| Crystal | Symmetry | Case | Functional | Result |
|---|---|---|---|---|
| CuVF$_{6}$ | P$\bar{1}$ | transition: Curie | HSE06 fit to orders | mean-field Curie temperature by the fit to orders in HSE06 32 K; Curie-Weiss temperature by the fit to orders in HSE06 -31 K; magnon bandwidth by the fit to orders in HSE06 17 meV |
| Ba2CoO6Re | Fm-3m | transition: Curie | HSE06 fit to orders | mean-field Curie temperature by the fit to orders in HSE06 69 K; Curie-Weiss temperature by the fit to orders in HSE06 -104 K; magnon bandwidth by the fit to orders in HSE06 42 meV; spin-wave stiffness by the fit to orders in HSE06 40 meV Å² |